[harmonic transition-state theory on optB88-vdW//rev-vdW-DF2] reaction TaH* + H* → Ta* + H2* on N-terminated ε-TaN(10-11) (remark: the same calculation in rev-vdW-DF2 missed its lab check on barriers; probably too high; no saddle, and the path may rise further; a reactant or product has no intact minimum): log10(k_f/s⁻¹) at 200 °C, per site at unit coverages = -5.1, log10(k_f/s⁻¹) at 300 °C, per site at unit coverages = -1.2, log10(k_f/s⁻¹) at 400 °C, per site at unit coverages = 1.5
[harmonic transition-state theory on r²SCAN+rVV10//rev-vdW-DF2] dissociation of adsorbed EtCpH into adsorbed EtCp and H on Ni(111), EtCpH: 1-ethylcyclopentadiene (remark: the same calculation in rev-vdW-DF2 missed its lab check on barriers): log10 of the forward rate constant in s⁻¹ at 200 °C = 11.4, log10 of the forward rate constant in s⁻¹ at 300 °C = 11.8, log10 of the forward rate constant in s⁻¹ at 400 °C = 12.0, log10 of the site-normalized backward rate constant in s⁻¹ at unit coverages, 300 °C = 5.2, base-10 logarithm of the reactive sticking coefficient at 300 °C = 0.0
[harmonic transition-state theory on r²SCAN+rVV10//rev-vdW-DF2] the reaction CH2NH* → CH2* + NH* on Ni/Si-terminated NiSi(010) (axes b < a < c) (remark: the same calculation in rev-vdW-DF2 missed its lab check on barriers): log10 of the forward rate constant in s⁻¹ at 200 °C = -5.7, log10 of the forward rate constant in s⁻¹ at 300 °C = -2.3, log10 of the forward rate constant in s⁻¹ at 400 °C = 0.1, log10 of the site-normalized backward rate constant in s⁻¹ at unit coverages, 300 °C = -8.6, base-10 logarithm of the reactive sticking coefficient at 300 °C = 0.0
[harmonic transition-state theory on rev-vdW-DF2] decomposition of Nb(N(CH3)2)3* to Nb(N(CH3)2)2* and N(CH3)2* on the silicon-terminated (10-12) surface of NbSi2 (remark: this method missed its lab check on barriers; the surface itself rearranges; the barrier may be too low, as DFT didn't follow the whole path): log10 of the forward rate constant in s⁻¹ at 200 °C = 2.8, log10 of the forward rate constant in s⁻¹ at 300 °C = 4.6, log10 of the forward rate constant in s⁻¹ at 400 °C = 5.8, log10 of the site-normalized backward rate constant in s⁻¹ at unit coverages, 300 °C = 1.4
[harmonic transition-state theory on rev-vdW-DF2] RuCl2(CO)2(a) → RuCl2(CO)(a) + CO(a) at the Al-terminated RuAl(100) surface (remark: this method missed its lab check on barriers): log10 of the forward rate constant in s⁻¹ at 200 °C = -0.4, log10 of the forward rate constant in s⁻¹ at 300 °C = 2.2, log10 of the forward rate constant in s⁻¹ at 400 °C = 4.0, log10 of the site-normalized backward rate constant in s⁻¹ at unit coverages, 300 °C = 8.1
[harmonic transition-state theory on rev-vdW-DF2] the reaction Mo(N(CH3)2)* + O* → Mo(CH3NCH2)* + OH* on Mo(321) (remark: this method missed its lab check on barriers): log10(k_f/s⁻¹) at 200 °C, per site at unit coverages = 0.5, log10(k_f/s⁻¹) at 300 °C, per site at unit coverages = 2.5, log10(k_f/s⁻¹) at 400 °C, per site at unit coverages = 4.0, log10 of the site-normalized backward rate constant in s⁻¹ at unit coverages, 300 °C = 2.8
[harmonic transition-state theory on r²SCAN+rVV10//rev-vdW-DF2] the reaction AlH(dmap)* → Al(dmap)* + H* on Al/Ni-terminated NiAl(110), dmap: 1-dimethylamino-2-propoxide (remark: the same calculation in rev-vdW-DF2 missed its lab check on barriers): log10 of the forward rate constant in s⁻¹ at 200 °C = 13.0, log10 of the forward rate constant in s⁻¹ at 300 °C = 13.1, log10 of the forward rate constant in s⁻¹ at 400 °C = 13.1, log10 of the site-normalized backward rate constant in s⁻¹ at unit coverages, 300 °C = 10.9
[harmonic transition-state theory on r²SCAN+rVV10//rev-vdW-DF2] Si(CH3)2(OH)* → Si(CH3)2* + OH* on W(110) (remark: the same calculation in rev-vdW-DF2 missed its lab check on barriers): log10 of the forward rate constant in s⁻¹ at 200 °C = 6.1, log10 of the forward rate constant in s⁻¹ at 300 °C = 7.4, log10 of the forward rate constant in s⁻¹ at 400 °C = 8.3, log10 of the site-normalized backward rate constant in s⁻¹ at unit coverages, 300 °C = 5.1